Computed values

Q: What does rev-vdW-DF2 give for Nd1 S3 (Cmcm)?
A: The electronic density of states near the Fermi level (within about 0.2 eV) is 0.669 states/eV per atom, the DOS spin polarization near EF is 73.51 % and the largest on-site spin moment is 2.807 μB.

Q: What does HSE06 give for Hg1 Li2 S2 Se2 Si1 (C2)?
A: The average volume per atom is 23 Å^3/atom.